Simulation summary

* acidic Ge–Si hydrolysis (cluster: GeH(SiH3)2-SiH3, model for: SiGe, etchant: aq. H3O⁺), 1 M etchant, +3 explicit H2O, direct reaction, no adduct formed: PBE0-D3(BJ)/SMD//B3LYP-D4 (remark: this method missed its lab check; the change with temperature is unreliable; ωB97M-V's barriers for Ge and SiGe are far above those from measured etch rates) log10 of the reaction rate per bond in 1/s from the Eyring equation at 80 °C with 1 M etchant -18.8, log10 of the reaction rate per bond in 1/s from the Eyring equation at 160 °C with 1 M etchant -14.6
* aqueous cleavage of the Si-N bond of SiCl(OH)2-NHSiH3 (a cluster model of nitride with leftover Cl) by F⁻, associative pathway, 3 additional explicit waters, etchant concentration 1 mol/L: ωB97M-V/SMD//B3LYP-D4 (remark: this method missed its lab check; the change with temperature is unreliable; ωB97M-V's Si-N barriers are far below those from measured etch rates) log10 of the reaction rate per bond in 1/s from the Eyring equation at 80 °C with 1 M etchant 1.0
* Ge–Ge bond scission in the Ge model cluster GeH2(GeH3)–GeH3 by F⁻(aq), no added explicit waters, c(etchant) = 1 mol dm⁻³, adduct-free direct pathway: PBE0-D3(BJ)/SMD//B3LYP-D4 (remark: this method missed its lab check; the change with temperature is unreliable; rough, as its top isn't a saddle; with so few waters the barrier may be far off; ωB97M-V's barriers for Ge and SiGe are far above those from measured etch rates) log10 of the reaction rate per bond in 1/s from the Eyring equation at 80 °C with 1 M etchant 2.2
* the aqueous cleavage of the Si-Si bond of SiH2(SiH3)-SiH3 (a cluster model of silicon) by water, 2 further explicit waters, in pure water, direct path with no adduct: ωB97M-V/C-PCM//B3LYP-D4 (remark: this method missed its lab check; the change with temperature is unreliable) log10 of the Eyring rate constant per bond (s⁻¹) in pure water at 80 °C -12.4, log10 of the Eyring rate constant per bond (s⁻¹) in pure water at 160 °C -9.2
* aqueous cleavage of the Si-Si bond of Si(OH)3-SiH2PH2 (a cluster model of phosphorus-doped silicon) by F⁻, associative pathway, 3 additional explicit waters, etchant concentration 1 mol/L: PBE0-D3(BJ)/SMD//B3LYP-D4 (remark: this method missed its lab check; the change with temperature is unreliable) log10 of the reaction rate per bond in 1/s from the Eyring equation at 80 °C with 1 M etchant 4.1
* the aqueous cleavage of the Ti-O bond of Ti(OH)3-OTi(OH)3 (a cluster model of TiO2) by F⁻, 4 further explicit waters, etchant at 1 mol/L, a path on which the metal first binds the new group: r2SCAN-D4/SMD//B3LYP-D4 (remark: this method missed its lab check; the change with temperature is unreliable; the metal has fewer neighbors than in many solids, so may react far more easily than its film; the metal may hold too few waters; ωB97M-V's barriers on metals are below measured ones; forms with a further bridge, which can be much lower, were left out) log10 of the reaction rate per bond in 1/s from the Eyring equation at 80 °C with 1 M etchant 7.0
* aqueous-phase reaction of the F⁻ ion with the hydrogen-terminated Si10 cage that cleaves the SiF2-Si bond at an edge site representing the (100) surface, associative pathway, 3 additional explicit waters, etchant concentration 1 mol/L: ωB97M-V/C-PCM//B3LYP-D4 (remark: this method missed its lab check) log10 of the reaction rate per bond in 1/s from the Eyring equation at 25 °C with 1 M etchant 6.1
* B–O bond cleavage in B(OH)2-OSi(OH)3 (a borosilicate glass cluster model) by HF2⁻ in aqueous solution, associative pathway, 6 additional explicit waters, etchant concentration 1 mol/L: r2SCAN-D4/SMD//B3LYP-D4 (remark: this method missed its lab check; the change with temperature is unreliable) log10 of the reaction rate per bond in 1/s from the Eyring equation at 80 °C with 1 M etchant 7.6
* aqueous-phase Si-Si bond-breaking reaction of HF2⁻ with SiH2-SiH2 in cyclic SiH2(SiH2)5 (a model compound for amorphous Si), associative pathway, 3 additional explicit waters, etchant concentration 1 mol/L: PBE0-D3(BJ)/SMD//B3LYP-D4 (remark: this method missed its lab check; the change with temperature is unreliable) log10 of the reaction rate per bond in 1/s from the Eyring equation at 80 °C with 1 M etchant -4.5
* acidic Al–P hydrolysis (cluster: Al(OH)2(H2O)-PH2, model for: AlP, etchant: aq. H3O⁺), microsolvated by 3 additional H2O, c(etchant) = 1 mol/L, bond hydrolysis: DLPNO-CCSD(T)/CBS//B3LYP-D4 plus ωB97M-V/SMD solvation (remark: this method missed its lab check; the change with temperature is unreliable; the metal has fewer neighbors than in many solids, so may react far more easily than its film; the metal may hold too few waters; ωB97M-V's barriers on metals are below measured ones) log10 of the reaction rate per bond in 1/s from the Eyring equation at 80 °C with 1 M etchant 5.8, log10 of the reaction rate per bond in 1/s from the Eyring equation at 160 °C with 1 M etchant 5.1
* Al–As bond cleavage in Al(OH)2(H2O)-AsH2 (a cluster model of AlAs) by H3PO4 in aqueous solution, 3 extra explicit H2O, [etchant] = 1 M, incoming ligand coordinates to the metal first: PBE0-D3(BJ)/SMD//B3LYP-D4 (remark: this method missed its lab check; the change with temperature is unreliable; the metal has fewer neighbors than in many solids, so may react far more easily than its film; the metal may hold too few waters; ωB97M-V's barriers on metals are below measured ones) log10 of the reaction rate per bond in 1/s from the Eyring equation at 80 °C with 1 M etchant 6.9, log10 of the reaction rate per bond in 1/s from the Eyring equation at 160 °C with 1 M etchant 7.8
* neutral aqueous hydrolysis of SiF3–OSiH3 (a cluster mimicking SiO2) at the Si–O bond, associative mechanism, in pure water, 4 extra water molecules treated explicitly: PBE0-D3(BJ)/SMD//B3LYP-D4 (remark: this method missed its lab check; the change with temperature is unreliable) log10 of the Eyring rate constant per bond (s⁻¹) in pure water at 80 °C 6.1, log10 of the Eyring rate constant per bond (s⁻¹) in pure water at 160 °C 5.8